Computed values

amorphous SiO2 with an OH coverage of 4.1 nm⁻², etch step (*O)3Si(OH) + H2O(g) → (*O)2Si(OH)2 + *OH (H2O breaking the Si-O back bond), Si site with initial Si–O bond lengths of 1.60, 1.63, 1.64 and 1.64 Å, cell area 1.45 nm² by rev-vdW-DF2//r²SCAN+rVV10 (remark: not checked against measurements; one patch of a glass that a learned potential made; one site of one small amorphous model; the surface is metastable, as it has a lower form) -> energy of adsorption before the reaction step (negative if bound) -0.58 eV, reaction energy relative to the separated reactants -0.82 eV, reaction energy relative to the separated reactants, at the most favorable site found -1.11 eV
Si(111), with one H on each top Si atom, etch step (*Si)GeH2Cl + HF(g) → *SiH + GeH2ClF(g) (HF breaking the last Ge-Si back bond), 1.15 nm² cell by RPBE//r²SCAN+rVV10 (remark: not checked against measurements) -> energy change on adsorption of the intact reactant (negative if bound) -0.12 eV, relative energy of the separated products (separated reactants = 0) -0.35 eV, reaction energy from separated reactants to adsorbed products -0.26 eV, E_des of the gaseous product -0.09 eV